Si(111) with all top-layer Si atoms singly H-terminated, reaction Si-H* + Ti(NMe2)4 → Si-Ti(NMe2)3* + HNMe2 (ligand exchange on a hydrogen-ended surface), 1.15 nm² cell | r2SCAN+rVV10 | difference in surface-normal dipole per cell, reacted surface without any gaseous product minus the step's starting surface (positive towards the vacuum): 0.72 e Å
clean (10-10)-oriented AlN surface, reaction NH2N(CH3)2(g) → NH2* + N(CH3)2* (dissociative adsorption; NH2 goes to the N atom and N(CH3)2 to the Al atom) at two top atoms that face each other across a trough (bare Al and bare N), 1.23 nm² cell | r2SCAN+rVV10 | outward dipole moment of the cell at the transition state relative to the unreacted surface: 0.43 e Å | outward dipole moment change of the cell, from the pre-step surface to the adsorbed products: 0.19 e Å
hydroxylated α-Al2O3(0001) slab with a terminal OH density of 5.1 nm⁻² and a bridging OH density of 5.1 nm⁻², etch step *Al + *OH + HCl(g) → *Al-Cl + H2O(g) (HCl turning OH into H2O), 1.37 nm² cell | r2SCAN+rVV10 | shift in the out-of-plane dipole per cell relative to the pre-step surface (positive toward vacuum, after reaction and loss of any volatile product): -0.18 e Å
(101) surface of α-cristobalite SiO2 with 4.9 Q³ silanols per nm², reaction O-H* + AlMe2Cl → O-AlMe2* + HCl (first ligand exchange), 1.63 nm² cell | r2SCAN+rVV10 | difference in surface-normal dipole per cell, reacted surface without any gaseous product minus the step's starting surface (positive towards the vacuum): -0.05 e Å
clean Cu2O(111) surface, etch step *Cu + *OH + HCl(g) → *Cu-Cl + H2O(g) (HCl turning OH into H2O; once the site has reacted with 1 HCl), 1.24 nm² cell | r2SCAN+rVV10 (remark: other bonds change too; the saddle covers only a later part of the step; the surface is metastable, as it has a lower form) | outward dipole moment of the cell at the TS relative to the unreacted surface: 0.24 e Å
β-Si3N4(0001) (NH2: 6.0 nm⁻², NH: 6.0 nm⁻²), etch step (*N)2(*NH)Si(CH3) + HF(g) + H2O(g) → (*N)2SiF(CH3)···*NH2 + H2O(g) (HF adding across the Si-N back bond (to *NH), with H2O as the proton's relay), 1.50 nm² cell | r2SCAN+rVV10 | shift in the out-of-plane dipole per cell relative to the pre-step surface (positive toward vacuum, after reaction and loss of any volatile product): -0.15 e Å
Cl-terminated Si0.5Ge0.5(100)-(2×1) with one Cl per dimer atom, etch step (*Si)SiCl3 + HCl(g) → *SiH + SiCl4(g) (HCl breaking the last Si-Si back bond; once the site has reacted with 2 HCl), at the Si that starts bonded to Cl at 2.04, Cl at 2.04, Cl at 2.04 and Si at 2.38 Å, whose 2.38 Å bond breaks, 1.22 nm² cell | r2SCAN+rVV10 (remark: includes the strain of a crowded layer; may include the relief of strain in an etched pit; one random arrangement of the alloy) | shift in the out-of-plane dipole per cell relative to the pre-step surface (positive toward vacuum, after reaction and loss of any volatile product): -0.01 e Å
bare Ge(111), with adatoms and rest atoms (2×2), etch step Cl2(g) → 2 Cl (each on 1 Ge) (Cl2 breaking its Cl-Cl bond), 1.66 nm² cell | r2SCAN+rVV10 | change in surface-normal dipole per cell with products adsorbed vs. the pre-reaction surface (outward positive): -0.42 e Å